{"formula": "Ru4RhCo3", "sg": "No. 25", "xc": "DFT-PBEsol", "formation energy per atom [eV atom⁻¹]": 0.09}
{"formula": "ordered Al0.5Ga0.5P", "sg": "No. 115", "xc": "PET-OMAD-S (machine-learned potential)", "atomic volume [Å³/atom]": 20.3}
{"formula": "TiMoS4", "sg": "No. 187", "case": "+3% biaxial strain parallel to (0001)", "xc": "r²SCAN+D3(BJ)", "atomic volume [Å³/atom]": 19.3}
{"formula": "MoAl", "sg": "No. 65", "xc": "DFT-r2SCAN", "lowest optical-branch frequency at the BZ center (negative for an imaginary mode) [cm⁻¹]": 93.05}
{"formula": "Ta3Te2", "sg": "No. 39", "xc": "RPBE", "remark": "doubtful: it includes the strain energy of another functional's geometry", "formation energy per atom [eV atom⁻¹]": -0.14}
{"formula": "Ge2BiSbS5", "sg": "No. 8", "case": "-1% axial strain in the [001] direction", "xc": "HSE06@PBE", "calculated direct gap Eg,dir [eV]": 0.768}
{"formula": "SrHfO3", "sg": "Imma", "case": "+3% biaxial strain in the (001) plane", "xc": "DFT-PBE", "atomic volume [Å³/atom]": 14.6}
{"formula": "C3Si5", "sg": "No. 160", "xc": "GFN1-xTB (tight binding)", "atomic volume [Å³/atom]": 13.6}